DFT results

According to DD-RSH-CAM, a substitutional Ag impurity at the Ga site (Ag_Ga) in Ga1 In1 O4 Zn1 (space group No. 160) has an emission linewidth at room temperature for hole capture by the -1 charge state of 0.64 eV.

At the CCSD(T)//ωB97X-D3(BJ) level, the gas-phase ion-pair formation e⁻ + SiHMe(OEt)2 → SiMe(OEt)2⁺ + H⁻ + e⁻ (remark: not checked against measurements) shows a thermochemical threshold Eth(0 K) of 9.11 eV.